Calculated properties

## orthorhombic Sc2FeRu2Rh3B2 (space group Pbam)
DFT-r2SCAN results
⟨V_Bader⟩(Sc): 9.7 Å3
⟨V_Bader⟩(Fe): 11.1 Å3
⟨V_Bader⟩(Ru): 17.2 Å3
⟨V_Bader⟩(Rh): 16.7 Å3
⟨V_Bader⟩(B): 7.5 Å3

## SrCa2Pt2 (space group Cmc21)
DFT-r2SCAN results
⟨V_Bader⟩(Sr): 22.1 Å3
⟨V_Bader⟩(Ca): 15.1 Å3
⟨V_Bader⟩(Pt): 41.2 Å3

## tetragonal Hf2Pd2AlSb (space group I-42d)
DFT-r2SCAN results
⟨V_Bader⟩(Hf): 15.3 Å3
⟨V_Bader⟩(Pd): 26.5 Å3
⟨V_Bader⟩(Al): 11.7 Å3
⟨V_Bader⟩(Sb): 26.4 Å3

## Sr2Pt3 (space group Cmce)
DFT-r2SCAN results
⟨V_Bader⟩(Sr): 18.5 Å3
⟨V_Bader⟩(Pt): 26.3 Å3